Simulation summary

Fe₃Ni (P2/m), Co_{Fe} defect (8-fold site), dopant: Co, 8.33%
functional: r2SCAN meta-GGA
lattice constant a: 2.461 Å
lattice constant b: 4.014 Å
lattice constant c: 4.717 Å
mean distance from the doped site to its 8 nearest neighbours: 2.451 Å
change in volume per atom: -0.309 %

AgCuSn (F-43m), (110) surface, 4.3 Å film
functional: HSE06 hybrid DFT
work function: 4.2 eV